DFT results

Q: What does the relaxation of a second structure type (r2SCAN) give for cubic ZrNH (space group F4̄3m, no. 216)?
A: The change in DFT band gap on transformation to the ZrBeSi-type structure is -0.60 eV and the ΔV/V for the transformation to the ZrBeSi structure type is -15.6 %.

Task: estimate the the relaxation of a second structure type (r2SCAN) result for cubic GaAuZr (space group F4̄3m, no. 216).
Answer: change in DFT band gap on transformation to the ZrBeSi-type structure -0.79 eV and ΔV/V for the transformation to the ZrBeSi structure type -11.0 %

Q: What does the relaxation of a second structure type (r2SCAN) give for NaCaSb (space group P-62m)?
A: The change in DFT band gap on transformation to the ZrBeSi-type structure is -0.92 eV and the ΔV/V for the transformation to the ZrBeSi structure type is -2.1 %.

Q: What does the relaxation of a second structure type (r2SCAN) give for cubic TlAuZr (space group F4̄3m, no. 216)?
A: The change in DFT band gap on transformation to the ZrBeSi-type structure is -0.45 eV and the ΔV/V for the transformation to the ZrBeSi structure type is -8.5 %.